First-principles data

orthorhombic BeLu2O4 (Pnma) by DD-RSH-CAM with spin-orbit coupling → computed band gap Eg 7.28 eV
tetragonal Bi2Li2Sr (P4/nmm) by r2SCAN+rVV10 → current spin polarisation (positive for majority spin) 0.00 %, r.m.s. velocity on the Fermi surface 9.68 10⁵ m/s, smallest unscreened plasma frequency for any polarisation direction 0.80 eV, ρλ 24.8 10⁻¹⁶ Ω m², best-axis ρλ product 16.9 10⁻¹⁶ Ω m², ρ0λ along the worst transport axis 418.3 10⁻¹⁶ Ω m²
Y2CS (R-3m) by a calculation of effective masses (r2SCAN on HSE06's structure, without spin-orbit coupling) → splitting between the top two valence bands at the VBM 0.00 eV
tetragonal BCu2InSe4 (I-4) by DD-RSH-CAM with spin-orbit coupling → computed excess of the smallest direct bandgap over the fundamental bandgap at the DD-RSH-CAM level 0.00 eV